DFT results

When the N–Ca complex (N_{O}–Ca_{Hf}) in monoclinic hafnium(IV) oxide (q = +2, S = 1/2, 3-fold coordinated O site with a mean Hf–O distance of 2.08 Å, approximate C1 symmetry) is calculated with r2SCAN on HSE06 geometries, the total calcium spin population is 0.00 electrons, the total hafnium spin population is 0.03 electrons, the total nitrogen spin population is 0.61 electrons and the total oxygen spin population is 0.36 electrons.